Simulation summary

With PBEsol on r²SCAN geometries, we obtain for the recoil ejection of CuBr from the surface of initially bare Cu(111), then modified (added Br: 6.1 per nm²) (kick along the outward normal to the group CuBr as a whole with ligands that it shared with its neighbours, which has 9 Cu-Cu and 2 Br-Cu bonds to the surface and whose Cu lies 2.03 Å below the highest atom, 0.66 nm² cell at 0 K) (remark: the same calculation in r2SCAN missed its lab check on differences between elements' cohesive energies) a frozen-geometry removal energy E_rem of neutral CuBr of 4.97 eV.
With PBEsol on r²SCAN geometries, we obtain for the recoil ejection of ZnCl from the surface of initially bare wurtzite ZnO(10-10), then modified (O replaced by 2 Cl: 4.5 per nm²) (kick along the outward normal to the group ZnCl as a whole with ligands that it shared with its neighbours, which has 1 Zn-O, 2 Zn-Cl and 1 Cl-Zn bonds to the surface and whose Zn lies 1.23 Å below the highest atom, 1.34 nm² cell at 0 K) (remark: not checked against measurements) a frozen-geometry removal energy E_rem of neutral ZnCl of 6.14 eV.
With r²SCAN+rVV10 on r²SCAN geometries, we obtain for the recoil ejection of Al from the surface of restructured form of amorphous Al2O3 with OH (outward normal impulse on the aluminum atom, bound to the surface via 4 oxygen neighbors and recessed 3.04 Å from the highest atom, 1.11 nm² simulation cell at 0 K) (remark: not checked against measurements; a learned potential made the glass) an unrelaxed removal energy of neutral Al (all atoms fixed) of 17.01 eV.
Calculations on the recoil ejection of Cl from the surface of (110) surface of GaAs, initially bare, with 1.5 chlorine atoms added per square nanometer (outermost Cl coordinated to 1 Ga of the surface, kicked straight out along the normal, lateral cell area 1.35 nm², 0 K) with PBEsol on r²SCAN geometries (remark: not checked against measurements) yield an unrelaxed removal energy of neutral Cl (all atoms fixed) of 4.26 eV.
Calculations on the recoil ejection of SiHCl2 from the surface of H-covered Si(110) (one H on each first-layer Si) after incorporating 2.4 HCl units per nm² of surface (surface-normal impulse toward the vacuum on all of SiHCl2, linked to the slab by 1 Si–Si bond, its Si located 1.19 Å below the uppermost atom, 1.25 nm² cell at 0 K) with r²SCAN (remark: this method missed its lab check on differences between elements' cohesive energies) yield a frozen-geometry removal energy E_rem of neutral SiHCl2 of 3.05 eV.
Calculations on the recoil ejection of F from the surface of monoclinic-phase HfO2 (-111), bare, then loaded with HF at 0.8 per square nanometre (outward normal impulse on the fluorine atom, bound to the surface via 2 hafnium neighbors and recessed 0.81 Å from the highest atom, 1.31 nm² simulation cell at 0 K) with r²SCAN (remark: not checked against measurements) yield an unrelaxed removal energy of neutral F (all atoms fixed) of 7.50 eV.
With HSE06 on r²SCAN geometries, we obtain for the recoil ejection of SiF2(OH) from the surface of rearranged form of amorphous SiO2 with OH, then modified (added HF: 4.1 per nm²) (kick along the outward normal to the group SiF2(OH) as a whole, which has 1 Si-O bond to the surface and whose Si lies 2.76 Å below the highest atom, 1.45 nm² cell at 0 K) (remark: not checked against measurements; a learned potential made the glass) a frozen-geometry removal energy E_rem of neutral SiF2(OH) of 7.06 eV.
Calculations on the recoil ejection of MoO from the surface of monolayer of MoS2, then modified (S replaced by 2 O: 8.6 per nm²) (outward-normal kick to the whole MoO group incl. shared ligands, 3 Mo-S, 3 Mo-O and 1 O-Mo bonds to the surface, Mo 3.35 Å below the highest atom, 1.40 nm² cell, 0 K) with r²SCAN+rVV10 on r²SCAN geometries (remark: not checked against measurements) yield a frozen-geometry removal energy E_rem of neutral MoO of 13.48 eV.
With r²SCAN, we obtain for the recoil ejection of N from the surface of clean Mo(100) surface after addition of 15.2 N/nm² (outermost N atom with 3 N-Mo bonds to the surface, recoil along the outward surface normal, 0.79 nm² cell, 0 K) (remark: this method missed its lab check on differences between elements' cohesive energies) an unrelaxed removal energy of neutral N (all atoms fixed) of 7.80 eV.
Calculations on the recoil ejection of In from the surface of bare In0.5Ga0.5As(110) (kick 50° from the outward normal at a random open azimuth to the In atom, which has 3 In-As bonds to the surface and lies 0.71 Å below the highest atom, 1.46 nm² cell at 0 K) with PBEsol on r²SCAN geometries (remark: not checked against measurements) yield an unrelaxed removal energy of neutral In (all atoms fixed) of 5.65 eV.
Calculations on the recoil ejection of Cl from the surface of 2×1-reconstructed Si0.5Ge0.5(100) with one H on each dimer atom, modified by H-to-Cl replacement at 1.6 per nm² (outermost Cl coordinated to 1 Si of the surface, kicked straight out along the normal, lateral cell area 1.22 nm², 0 K) with RPBE on r²SCAN geometries (remark: not checked against measurements) yield an unrelaxed removal energy of neutral Cl (all atoms fixed) of 3.93 eV.
Calculations on the recoil ejection of N from the surface of GaN(0001) with three Cl for every four top Ga atoms (outward normal impulse on the nitrogen atom, bound to the surface via 4 gallium neighbors and recessed 2.76 Å from the highest atom, 1.05 nm² simulation cell at 0 K) with r²SCAN (remark: not checked against measurements) yield an unrelaxed removal energy of neutral N (all atoms fixed) of 8.67 eV.